Simulation summary

Si$_{3}$GeS$_{4}$Se$_{4}$ [P1, triclinic] was studied in DFT-LDA, where its energy of mixing from SiSSe and GeSSe in the P21/c structure equals 0.673 meV/atom.